Calculated properties

r²SCAN+rVV10 run on TlIn2Ga2O6(AsO4) (R-3) finished: formation energy = -1.63 eV per atom
HSE06 run on Bi12ZnGa11O48 (Cmmm) finished: formation energy = -1.12 eV per atom
r2SCAN run on SrCa3Cu4N4 (P-42m) finished: formation energy = -0.62 eV per atom
r²SCAN+rVV10 run on Cs2Ag3Cu3Ge8Si6S24 (R3) finished: formation energy = -0.62 eV per atom
r²SCAN+rVV10 run on Na2SbOF5 (Pca21) finished: formation energy = -2.60 eV per atom
HSE06 run on CsGaS2-mC16 finished: formation energy = -1.19 eV per atom
r2SCAN run on Zr6Nb2C7 (P4332) finished: formation energy = -0.92 eV per atom
r2SCAN run on Na2Zn3Sn2S8 (P-4) finished: formation energy = -0.84 eV per atom
r²SCAN+rVV10 run on CsSnCl3 (Pna21) finished: formation energy = -1.71 eV per atom
r2SCAN run on Pt2FeGa (I4/mmm) finished: formation energy = -0.47 eV per atom
r2SCAN run on WSb2O6 (P21/c) finished: formation energy = -1.82 eV per atom
r2SCAN run on Pr2Ge2O7 (Fd-3m) finished: formation energy = -2.65 eV per atom